- Cu (Fm-3m), defect pair of a single vacancy and H at an interstitial site (V_Cu–H_i): DFT (r2SCAN) (remark: not checked against measurements) formation energy relative to that of H's most stable site 0.91 eV
- the aqueous cleavage of the Si-O bond of Si(CH3)(OH)2-OH (a cluster model of a low-k organosilicate) by OH⁻, 3 further explicit waters, etchant at 1 mol/L, associative path: DLPNO-CCSD(T)/CBS//B3LYP-D4 plus ωB97M-V/SMD solvation (remark: this method missed its lab check) Gibbs energy of the reactant complex relative to the separated reactants (25 °C) 1.3 kJ/mol, Gibbs energy of the first transition state relative to the separated reactants (Si-O forms, 25 °C) 51.1 kJ/mol, Gibbs energy of the intermediate relative to the separated reactants (adduct, 25 °C) 35.9 kJ/mol, Gibbs energy of the second transition state relative to the separated reactants (Si-O breaks, 25 °C) 52.3 kJ/mol, Gibbs energy of the product complex relative to the separated reactants (25 °C) 1.1 kJ/mol